Relaxed structures from a DFT study of a Ge dangling bond (backed by three Ge) near the interface of HfO2 on Ge(001)

They can include metastable forms and reference structures, such as a clean host or a free molecule. Learned potentials proposed many of the starting structures, and made any amorphous part.

A reaction's end (ClGe88H4Hf37O86, net moment 1 μB), relaxed in HSE06:
216
Lattice="11.3521 0 0 0 11.3521 0 -0.0988 -0.4446 27.7928" pbc="T T T"
Ge 0.31 2.382 0.487
Ge 8.127 5.485 0.534
Ge 5.845 7.917 0.505
Ge 11.1 8.688 0.47
Ge 2.618 0.005 0.626
Ge 5.072 3.184 0.629
Ge 3.262 4.942 0.64
Ge 8.811 11.184 0.701
Ge 9.803 6.963 1.682
Ge 7.062 9.738 1.716
Ge 4.171 1.337 1.925
Ge 1.425 4.033 1.933
Ge 4.17 6.846 1.915
Ge 6.893 4.042 2.015
Ge 1.282 9.843 1.986
Ge 10.066 1.335 2.083
Ge 11.263 5.548 3.142
Ge 8.461 8.363 3.235
Ge 5.642 11.186 3.175
Ge 8.456 2.698 3.327
Ge 2.756 8.359 3.253
Ge 2.747 2.629 3.434
Ge 5.604 5.553 3.432
Ge -0.005 11.209 3.519
Ge 1.327 6.923 4.634
Ge 4.213 9.801 4.649
Ge 7.04 1.222 4.668
Ge 9.875 4.179 4.676
Ge 7.053 7.005 4.74
Ge 9.836 9.755 4.742
Ge 4.174 4.097 4.772
Ge 1.393 1.275 4.898
Ge 5.641 2.668 6.099
Ge 11.265 2.751 6.145
Ge 2.743 5.549 6.1
Ge 8.476 5.584 6.128
Ge 11.289 8.328 6.089
Ge 5.616 8.42 6.119
Ge 8.437 11.209 6.119
Ge 2.852 11.188 6.185
Ge 9.838 1.305 7.527
Ge 7.041 4.13 7.496
Ge 1.344 4.165 7.539
Ge 4.165 6.983 7.495
Ge 1.358 9.749 7.494
Ge 7.035 9.832 7.546
Ge 4.262 1.295 7.579
Ge 9.884 6.977 7.574
Ge 2.789 2.748 8.91
Ge 8.454 2.756 8.946
Ge 5.602 5.563 8.883
Ge 2.759 8.376 8.943
Ge 11.28 11.185 8.867
Ge 5.674 -0.114 8.998
Ge 11.303 5.564 8.976
Ge 8.473 8.447 8.953
Ge 1.381 1.235 10.214
Ge 4.179 4.196 10.338
Ge 7.014 7.013 10.277
Ge 4.207 9.788 10.316
Ge 7.092 1.337 10.395
Ge 9.902 4.136 10.376
Ge 1.341 6.996 10.397
Ge 9.915 9.831 10.414
Ge 2.764 -0.131 11.668
Ge 0.008 2.606 11.662
Ge 5.559 2.726 11.709
Ge 8.488 5.691 11.685
Ge 5.572 8.367 11.742
Ge 8.567 -0.029 11.839
Ge 2.752 5.603 11.802
Ge -0.004 8.445 11.884
Ge 7.052 4.177 12.941
Ge 6.964 9.947 13.03
Ge 4.047 1.374 13.088
Ge 1.307 4.089 13.068
Ge 1.338 10.013 13.249
Ge 10.048 1.34 13.334
Ge 4.066 7.083 13.273
Ge 9.854 7.082 13.305
Ge 10.635 4.927 14.114
Ge 8.817 3.258 14.306
Ge 5.811 5.74 14.288
Ge 5.432 -0.096 14.388
Ge 8.167 8.449 14.489
Ge 2.618 2.663 14.622
O 6.793 7.261 14.676
Ge 3.031 8.918 14.696
O 4.301 10.127 15.233
H 6.255 0.574 15.497
Ge -0.047 0.796 15.476
O 1.636 1.483 15.642
O 3.816 3.329 15.644
O 8.379 3.16 15.991
Cl 0.071 4.326 16.036
O 5.88 5.301 15.996
O 11.265 10.546 16.088
O 8.066 8.904 16.207
O 3.063 5.856 16.295
O 2.558 8.577 16.315
H 10.489 1.715 16.449
O 8.509 6.039 16.675
Hf 6.673 7.193 16.83
O 0.004 7.885 17.053
O 5.081 8.222 17.139
Hf 4.079 4.533 17.331
Hf 7.491 4.258 17.413
O 8.129 0.605 17.532
O 4.405 0.689 17.468
O 5.777 3.13 17.536
Hf 1.883 6.935 17.489
Hf 4.159 9.917 17.629
O 2.19 10.704 17.67
O 2.432 3.327 17.937
Hf 0.387 9.706 17.944
Hf 2.502 1.287 18.055
Hf 6.303 1.261 18.118
Hf 8.197 9.931 18.106
O 0.366 5.785 18.232
Hf 9.888 6.765 18.226
O 6.213 10.417 18.221
O 5.89 5.733 18.312
O 7.692 7.821 18.513
Hf 9.788 1.595 18.639
O 10.034 10.9 18.55
O 0.567 1.38 18.732
O 2.947 5.642 18.843
O 8.055 2.777 18.887
O 8.33 5.318 18.935
O 1.958 8.386 18.908
O 10.499 3.552 18.98
O 10.016 8.644 19.038
Hf 1.057 4.162 19.204
O 4.109 9.924 19.641
Hf 6.817 6.534 19.908
O 5.857 1.004 20.019
O 2.903 1.087 20.005
O 0.639 10.309 20.025
O 4.269 3.71 20.088
O 7.976 10.278 20.14
O 10.152 6.19 20.19
Hf 9.15 4.209 20.454
O 6.047 8.246 20.555
O 10.065 1.414 20.67
Hf 2.491 9.159 20.748
Hf 9.901 9.952 20.7
Hf 5.912 10.307 20.749
O 1.248 2.906 20.823
Hf 3.43 5.428 20.849
Hf 0.908 0.902 20.924
O 1.326 5.394 20.917
Hf 4.482 2.064 21.104
O 7.858 5.559 21.311
O 3.372 7.399 21.294
O 5.391 5.833 21.446
O 10.502 4.359 21.948
O 9.464 8.399 21.887
O 8.115 3.152 21.97
Hf 10.924 6.638 21.964
O 0.826 8.311 21.979
O 4.173 9.603 22.076
O 1.95 10.839 22.1
O 10.767 10.967 22.279
O 5.352 0.369 22.39
Hf 5.134 7.808 22.401
O 8.081 0.384 22.593
O 3.164 1.786 22.594
Hf 1.011 3.946 22.572
O 3.047 4.468 22.625
Hf 9.444 1.733 22.724
O 5.342 3.167 22.721
Hf 6.782 4.567 22.704
O 6.715 9.319 22.735
O 0.3 1.943 23.096
Hf 3.572 -0.125 23.41
O 9.516 6.412 23.444
O 6.725 6.778 23.36
Hf 0.593 9.735 23.421
O 0.77 5.824 23.5
Hf 8.348 8.169 23.663
Hf 6.715 -0.186 23.946
Hf 3.749 3.271 24.084
O 2.442 9.679 24.249
O 4.558 7.492 24.322
O 9.471 3.354 24.434
O 10.332 8.933 24.425
O 1.657 3.633 24.616
O 7.26 4.677 24.633
O 9.609 0.909 24.692
O 4.903 10.461 24.76
O 8.016 9.871 24.91
O 2.873 1.365 24.966
O 4.703 4.75 25.021
O 0.382 -0.314 25.1
O 6.959 1.523 25.062
Hf 0.891 1.663 25.068
Hf 9.235 5.349 25.1
Hf 6.008 6.302 25.283
Hf 1.376 5.689 25.45
O 8.059 7.022 25.49
Hf 3.611 8.802 25.621
Hf 9.802 10.481 25.612
O 2.162 7.441 25.836
Hf 8.58 2.237 25.851
O 10.919 5.68 26.126
O 10.972 2.28 26.651
O 5.213 7.799 26.671
O 8.567 4.087 26.943
O 2.431 4.754 26.905
O 8.646 0.403 27.042
H 5.446 2.33 27.02
H 0.385 7.88 26.984
O 3.294 9.904 27.267
O 1.428 0.773 27.646
O 6.672 6.031 27.631
O 9.898 9.6 27.612

A reaction's end (ClGe88H3Hf37O86), relaxed in HSE06:
215
Lattice="11.3521 0 0 0 11.3521 0 -0.0988 -0.4446 27.7928" pbc="T T T"
Ge 11.073 8.827 0.421
Ge 0.403 2.474 0.506
Ge 8.18 5.545 0.528
Ge 5.881 7.977 0.503
Ge 2.702 0.063 0.608
Ge 8.76 0.002 0.663
Ge 5.125 3.255 0.669
Ge 3.324 5.034 0.69
Ge 9.843 7.047 1.667
Ge 7.093 9.815 1.716
Ge 1.314 9.913 1.947
Ge 4.225 1.392 1.95
Ge 1.491 4.103 1.976
Ge 6.955 4.116 2.038
Ge 4.238 6.914 1.965
Ge 10.106 1.413 2.057
Ge 11.303 5.62 3.152
Ge 8.496 8.428 3.236
Ge 5.682 11.232 3.204
Ge 8.51 2.757 3.344
Ge 2.78 8.423 3.253
Ge 2.801 2.682 3.466
Ge 5.661 5.605 3.472
Ge 0.019 11.265 3.496
Ge 7.095 1.266 4.688
Ge 9.92 4.236 4.697
Ge 1.374 6.976 4.656
Ge 4.24 9.846 4.669
Ge 4.231 4.141 4.809
Ge 7.105 7.062 4.766
Ge 9.881 9.804 4.752
Ge 1.419 1.316 4.9
Ge 5.688 2.696 6.132
Ge 2.787 5.587 6.131
Ge 11.326 8.369 6.112
Ge 5.644 8.454 6.143
Ge 8.48 11.241 6.149
Ge 11.303 2.791 6.169
Ge 8.515 5.626 6.155
Ge 2.869 11.222 6.198
Ge 7.09 4.154 7.526
Ge 4.21 7.012 7.542
Ge 1.397 9.777 7.53
Ge 4.286 1.313 7.593
Ge 9.887 1.328 7.564
Ge 1.386 4.196 7.573
Ge 9.931 7.004 7.6
Ge 7.07 9.853 7.576
Ge 2.816 2.752 8.941
Ge 5.648 5.571 8.923
Ge -0.03 11.2 8.918
Ge 5.68 -0.109 9.017
Ge 8.496 2.775 8.982
Ge -0.014 5.586 9.015
Ge 2.784 8.393 8.989
Ge 8.515 8.457 8.983
Ge 1.405 1.259 10.283
Ge 7.081 7.003 10.319
Ge 7.106 1.336 10.392
Ge 9.955 4.145 10.422
Ge 4.203 4.196 10.365
Ge 4.221 9.807 10.373
Ge 1.353 7.02 10.459
Ge 9.945 9.837 10.457
Ge 2.8 -0.1 11.743
Ge 0.008 2.595 11.747
Ge 5.605 2.732 11.723
Ge 5.614 8.347 11.746
Ge 8.574 -0.017 11.836
Ge 2.753 5.569 11.826
Ge 8.563 5.687 11.753
Ge -0.004 8.436 11.972
Ge 7.136 4.13 12.967
Ge 7.026 9.901 13.029
Ge 4.145 1.376 13.152
Ge 1.338 4.071 13.166
Ge 4.161 6.98 13.245
Ge 1.461 9.919 13.322
Ge 10.018 1.284 13.383
Ge 9.909 7.029 13.452
Ge 10.663 4.829 14.279
Ge 5.877 5.661 14.295
Ge 5.504 -0.167 14.403
Ge 8.831 3.172 14.385
Ge 8.163 8.397 14.544
Ge 3.169 8.757 14.635
Ge 2.592 2.537 14.675
O 6.777 7.219 14.682
Ge 0.267 0.062 14.905
O 4.374 10.024 15.195
H 6.337 0.472 15.528
O 1.552 1.241 15.472
O 5.869 5.209 15.995
O 3.469 2.857 16.127
O 8.351 3.049 16.059
Cl 0.035 3.867 16.117
O 2.611 8.478 16.242
O 7.972 8.843 16.241
O 10.909 10.774 16.341
O 3.008 5.649 16.386
O 8.479 5.965 16.675
Hf 6.592 7.132 16.846
O 0.047 7.906 16.982
O 4.992 8.115 17.16
O 4.351 0.566 17.341
Hf 7.437 4.2 17.441
O 8.121 0.507 17.519
O 5.723 3.05 17.543
Hf 1.835 6.917 17.454
O 2.099 10.668 17.548
Hf 3.966 4.413 17.578
Hf 4.042 9.841 17.554
Hf 2.448 1.318 17.719
Hf 6.242 1.137 17.984
Hf 0.268 9.694 18.042
O 0.279 5.746 18.104
O 2.248 3.329 18.179
Hf 9.821 6.706 18.201
Hf 8.184 9.833 18.172
O 6.119 10.322 18.21
O 5.833 5.645 18.338
O 7.582 7.736 18.527
O 0.507 1.243 18.589
Hf 9.758 1.542 18.586
O 9.861 8.615 18.77
O 8.037 2.731 18.904
O 2.829 5.687 18.925
O 1.87 8.344 18.901
O 9.874 10.887 18.906
O 10.457 3.492 19.025
O 8.301 5.27 18.956
Hf 0.918 4.259 19.331
O 3.963 9.887 19.567
O 2.898 1.136 19.77
O 5.764 0.999 19.875
O 4.263 3.788 19.932
Hf 6.763 6.463 19.923
O 0.649 10.241 20.047
O 7.746 10.199 20.144
O 10.16 6.157 20.242
Hf 9.058 4.081 20.476
O 5.966 8.187 20.529
O 10.056 1.384 20.635
Hf 5.739 10.266 20.571
Hf 1.023 0.861 20.67
Hf 2.429 9.125 20.754
Hf 4.441 2.105 20.928
O 1.252 2.882 20.869
Hf 3.399 5.456 20.884
O 1.232 5.454 21.032
Hf 9.546 10.454 21.019
O 7.817 5.471 21.33
O 3.345 7.383 21.359
O 5.36 5.815 21.485
O 10.442 3.929 21.94
O 9.547 8.625 21.933
O 8.054 3.058 22.039
Hf 10.973 6.778 21.954
O 4.191 9.586 22.033
O 2.033 10.859 22.005
O 0.902 8.351 22.128
O 5.439 0.35 22.236
O 10.932 -0.102 22.372
O 8.373 0.19 22.391
Hf 5.167 7.794 22.411
O 3.225 1.771 22.501
O 5.34 3.173 22.546
O 3.032 4.424 22.574
Hf 1.008 3.921 22.652
O 6.762 9.248 22.746
Hf 9.668 1.897 22.765
Hf 6.771 4.531 22.767
Hf 3.658 -0.1 23.309
O 0.345 2.091 23.426
O 9.531 6.466 23.37
O 6.762 6.733 23.383
O 0.635 5.753 23.541
Hf 0.617 9.896 23.452
Hf 8.386 8.227 23.662
Hf 6.802 -0.178 23.758
Hf 3.85 3.24 24.006
O 4.604 7.519 24.34
O 2.454 9.881 24.303
O 9.516 3.423 24.437
O 10.354 9.078 24.448
O 9.348 0.997 24.643
O 5.01 10.459 24.635
O 1.858 3.72 24.696
O 7.364 4.605 24.721
O 6.768 1.622 24.789
O 4.857 4.754 24.845
O 3.103 1.429 24.937
O 7.998 9.915 24.9
O 0.323 -0.136 25.147
Hf 9.347 5.407 25.074
Hf 1.129 1.741 25.252
Hf 6.076 6.327 25.295
Hf 1.435 5.752 25.464
O 8.123 7.035 25.477
Hf 3.673 8.883 25.572
Hf 9.747 10.638 25.599
Hf 8.302 2.414 25.679
O 2.182 7.544 25.708
O 10.981 5.757 26.167
O 11.167 2.454 26.68
O 5.233 7.828 26.669
H 0.301 8.032 26.9
O 8.526 0.581 27.008
H 5.489 2.407 27.05
O 8.617 4.135 26.956
O 2.548 4.98 26.96
O 3.388 9.964 27.251
O 1.563 0.886 27.619
O 6.71 6.085 27.632
O 9.864 9.762 27.595
